Computed values

With HSE06+rVV10 on r2SCAN+rVV10 geometries, we obtain for one iridium atom on a free-standing graphene sheet with a single carbon vacancy (remark: not checked against measurements; leaving the opening costs more) a cross-layer diffusion barrier starting at the landing site of 3.71 eV.
Calculations on Cd adatom on a free-standing 1H-WSe2 monolayer with a V_Se2 column vacancy (top and bottom Se of the same column missing) with rev-vdW-DF2 on r2SCAN+rVV10 geometries (remark: not checked against measurements) yield a cross-layer diffusion barrier starting at the landing site of 3.19 eV.
With rev-vdW-DF2 on r2SCAN+rVV10 geometries, we obtain for one Na atom adsorbed on a freestanding 1H-MoS2 monolayer bearing one upper-surface V_S, at 2% biaxial tension (remark: not checked against measurements) a permeation barrier through the sheet from the upper side, relative to the adsorption site where the atom lands of 6.18 eV and an out-of-plane diffusion barrier across the sheet from the bottom side, from the landing site of 5.92 eV.
With RPBE on r2SCAN+rVV10 geometries, we obtain for Sc single atom on pristine 1T-phase TiS2 monolayer, free-standing (remark: not checked against measurements) a cross-layer diffusion barrier starting at the landing site of 2.53 eV.
With HSE06+rVV10 on r2SCAN+rVV10 geometries, we obtain for isolated Zn atom on substrate-free single-layer h-BN with a 21.8° misorientation tilt boundary of pentagons and heptagons having homonuclear N-N bonds (remark: not checked against measurements) a permeation barrier through the sheet from the upper side, relative to the adsorption site where the atom lands of 3.31 eV and an out-of-plane diffusion barrier across the sheet from the bottom side, from the landing site of 3.27 eV.
Calculations on Ir single atom + V_S(top) + V_S(bottom), nearest pair, in free-standing 1T-HfS2 monolayer with r2SCAN+rVV10 (remark: not checked against measurements; leaving the opening costs more) yield a cross-layer diffusion barrier starting at the landing site of 2.43 eV.
Calculations on Ni single atom + 2 V_S2 (adjacent columns) in free-standing 1H-MoS2 monolayer with r2SCAN+rVV10 (remark: not checked against measurements) yield a cross-layer diffusion barrier starting at the landing site of 1.45 eV.
Calculations on free-standing pristine h-BN monolayer with one Nb adatom with RPBE on r2SCAN+rVV10 geometries (remark: not checked against measurements; assumes that the spin changes freely) yield a cross-layer diffusion barrier starting at the landing site of 4.28 eV.
Calculations on one potassium atom on an unsupported 1H-phase NbS2 monolayer with one sulfur vacancy on the upper side with RPBE on rev-vdW-DF2 geometries (remark: not checked against measurements) yield a permeation barrier through the sheet from the upper side, relative to the adsorption site where the atom lands of 6.07 eV and an out-of-plane diffusion barrier across the sheet from the bottom side, from the landing site of 6.10 eV.
Calculations on free-standing pristine h-BN monolayer with one Fe adatom with HSE06+rVV10 on r2SCAN+rVV10 geometries (remark: not checked against measurements; assumes that the spin changes freely) yield a cross-layer diffusion barrier starting at the landing site of 6.05 eV.
With HSE06+rVV10 on r2SCAN+rVV10 geometries, we obtain for one copper atom on an unsupported 1H-phase MoSe2 monolayer with one selenium vacancy on the upper side (remark: not checked against measurements) a permeation barrier through the sheet from the upper side, relative to the adsorption site where the atom lands of 3.50 eV and an out-of-plane diffusion barrier across the sheet from the bottom side, from the landing site of 2.19 eV.
Calculations on one Li atom on free-standing monolayer 1H-MoSe2 with one Se vacancy in the upper face with HSE06+rVV10 on r2SCAN+rVV10 geometries (remark: not checked against measurements; the top is a crossing of two electronic states) yield a permeation barrier through the sheet from the upper side, relative to the adsorption site where the atom lands of 3.44 eV and an out-of-plane diffusion barrier across the sheet from the bottom side, from the landing site of 3.13 eV.
With RPBE on r2SCAN+rVV10 geometries, we obtain for Ni on free-standing graphene with a 21.8° tilt GB (5-7 defects) (remark: not checked against measurements) a cross-layer diffusion barrier starting at the landing site of 3.64 eV.
With HSE06+rVV10 on r2SCAN+rVV10 geometries, we obtain for one Mn atom on a free-standing octahedral (1T) HfSe2 monolayer missing one Se atom from its upper face (remark: not checked against measurements) a permeation barrier through the sheet from the upper side, relative to the adsorption site where the atom lands of 1.68 eV and an out-of-plane diffusion barrier across the sheet from the bottom side, from the landing site of 1.26 eV.
With HSE06+rVV10 on r2SCAN+rVV10 geometries, we obtain for one Au adatom on free-standing monolayer 1H-MoS2 with one Mo replaced by Re (remark: not checked against measurements) a cross-layer diffusion barrier starting at the landing site of 4.72 eV.
With HSE06+rVV10 on r2SCAN+rVV10 geometries, we obtain for a single Ru adatom on free-standing pristine monolayer 1H-WSe2 under 6% biaxial tensile strain (remark: not checked against measurements; a trap on the path costs more to leave) a cross-layer diffusion barrier starting at the landing site of 0.14 eV.
With rev-vdW-DF2 on r2SCAN+rVV10 geometries, we obtain for single V atom on free-standing graphene with a six-atom vacancy (one ring removed) whose 6 edge atoms are each terminated by one H (remark: not checked against measurements) a cross-layer diffusion barrier starting at the landing site of 1.03 eV.
With rev-vdW-DF2 on r2SCAN+rVV10 geometries, we obtain for one W atom on free-standing pristine monolayer 1H-WSe2 (remark: not checked against measurements; a trap on the path costs more to leave; assumes that the spin changes freely) a cross-layer diffusion barrier starting at the landing site of 0.01 eV.
Calculations on Rh single atom + V_Se(top) + V_Se(bottom), nearest pair, in free-standing 1T-HfSe2 monolayer with RPBE on r2SCAN+rVV10 geometries (remark: not checked against measurements; the empty opening is metastable; assumes that the spin changes freely; leaving the opening costs more) yield a cross-layer diffusion barrier starting at the landing site of 1.33 eV.
Calculations on one Ti atom on free-standing monolayer 1T-PtSe2 with two Se vacancies, one in each face and as close as they can be with rev-vdW-DF2 on r2SCAN+rVV10 geometries (remark: not checked against measurements; may not be converged; a trap on the path costs more to leave) yield a cross-layer diffusion barrier starting at the landing site of 0.34 eV.
Calculations on isolated Ag atom on free-standing monolayer h-BN with a tetravacancy (one N and its 3 neighbours removed) whose 6 rim sites are occupied by O with r2SCAN+rVV10 (remark: not checked against measurements) yield a cross-layer diffusion barrier starting at the landing site of 0.81 eV.
Calculations on lone cobalt adatom on suspended monolayer 1H-WS2 with one oxygen dopant replacing an S atom of the upper face with RPBE on r2SCAN+rVV10 geometries (remark: not checked against measurements) yield a permeation barrier through the sheet from the upper side, relative to the adsorption site where the atom lands of 3.68 eV and an out-of-plane diffusion barrier across the sheet from the bottom side, from the landing site of 4.04 eV.
With rev-vdW-DF2 on r2SCAN+rVV10 geometries, we obtain for one Zr atom on a free-standing octahedral (1T) PtSe2 monolayer missing one Se atom from its upper face (remark: not checked against measurements; may not be converged; assumes that the spin changes freely; leaving the opening costs more) a permeation barrier through the sheet from the upper side, relative to the adsorption site where the atom lands of 3.17 eV and an out-of-plane diffusion barrier across the sheet from the bottom side, from the landing site of 0.14 eV.
Calculations on Na single atom on pristine 1T-phase SnS2 monolayer, free-standing with RPBE on r2SCAN+rVV10 geometries (remark: not checked against measurements) yield a cross-layer diffusion barrier starting at the landing site of 3.28 eV.
With RPBE on rev-vdW-DF2 geometries, we obtain for one Pb atom on free-standing pristine monolayer 1H-NbS2 (remark: not checked against measurements) a cross-layer diffusion barrier starting at the landing site of 5.86 eV.
Calculations on Ti adatom on freestanding pristine h-BN monolayer, biaxially stretched by 4% with HSE06+rVV10 on r2SCAN+rVV10 geometries (remark: not checked against measurements; assumes that the spin changes freely) yield a cross-layer diffusion barrier starting at the landing site of 3.37 eV.
Calculations on single Na atom on free-standing graphene with a six-atom vacancy (one ring removed) whose 6 edge atoms are each terminated by one F with HSE06+rVV10 on r2SCAN+rVV10 geometries (remark: not checked against measurements; leaving the opening costs more) yield a cross-layer diffusion barrier starting at the landing site of 0.23 eV.
Calculations on one V atom on free-standing monolayer 1H-NbS2 with one S vacancy in the upper face with r2SCAN+rVV10 on rev-vdW-DF2 geometries (remark: not checked against measurements; noisy, as this method makes the sheet falsely magnetic) yield a permeation barrier through the sheet from the upper side, relative to the adsorption site where the atom lands of 1.77 eV and an out-of-plane diffusion barrier across the sheet from the bottom side, from the landing site of 2.05 eV.
Calculations on Ni single atom on pristine 1T-phase PtSe2 monolayer, free-standing with HSE06+rVV10 on r2SCAN+rVV10 geometries (remark: not checked against measurements; may not be converged) yield a cross-layer diffusion barrier starting at the landing site of 0.80 eV.
Calculations on Cr adatom on a free-standing 1H-MoS2 monolayer with a V_S2 column vacancy (top and bottom S of the same column missing) with HSE06+rVV10 on r2SCAN+rVV10 geometries (remark: not checked against measurements; the top is a crossing of two electronic states; assumes that the spin changes freely) yield a cross-layer diffusion barrier starting at the landing site of 3.73 eV.
With RPBE on rev-vdW-DF2 geometries, we obtain for one Ag atom on free-standing monolayer 1H-TaS2 with two S vacancies, one in each face and as close as they can be (remark: not checked against measurements; assumes that the spin changes freely) a cross-layer diffusion barrier starting at the landing site of 2.12 eV.
Calculations on W adatom on freestanding pristine h-BN monolayer, biaxially stretched by 2% with RPBE on r2SCAN+rVV10 geometries (remark: not checked against measurements; the top is a crossing of two electronic states; assumes that the spin changes freely) yield a cross-layer diffusion barrier starting at the landing site of 3.98 eV.